Calculated properties

According to DFT-r2SCAN, YbMgS2 (ytterbium magnesium sulfide) [R-3m, #166] has a calculated density of 5.47 g cm⁻³, an atomization energy per atom of 4.42 eV per atom and a DOS at E_F of 0.114 per eV per atom.